DFT results

- RuAl(110) (clean surface), Ru atom (bonded to 7 C, and to 2 Al of the surface) of intact adsorbed tricarbonyl(2,3-dimethylbutadiene)ruthenium, surface coverage 1.00 nm⁻²: RPBE ΔSCF on r2SCAN+rVV10 geometries (remark: not checked against measurements; at best metastable, as a reacted form is lower; less sure for a transition metal in a compound) core-level Ru 3d5/2 binding-energy shift (relative to Ru bonded to 7 C in gaseous Ru(dmbd)(CO)3, after adding the adsorbate-free surface's work function) -2.36 eV